Computed values

## CaYAgAu in F-43m
r2SCAN results
average volume of calcium atoms by Bader partitioning: 13.6 Å³
average volume of yttrium atoms by Bader partitioning: 16.9 Å³
average volume of silver atoms by Bader partitioning: 29.2 Å³
average volume of gold atoms by Bader partitioning: 33.9 Å³

## Pr4As3 in I-43d
r2SCAN+rVV10 results
average volume of praseodymium atoms by Bader partitioning: 22.6 Å³
average volume of arsenic atoms by Bader partitioning: 31.9 Å³

## Ca5Pd2Ag2 in Cmce
r2SCAN results
average volume of calcium atoms by Bader partitioning: 15.7 Å³
average volume of palladium atoms by Bader partitioning: 36.6 Å³
average volume of silver atoms by Bader partitioning: 42.5 Å³

## calcium metal in P63/mmc
r2SCAN results
average volume of calcium atoms by Bader partitioning: 37.4 Å³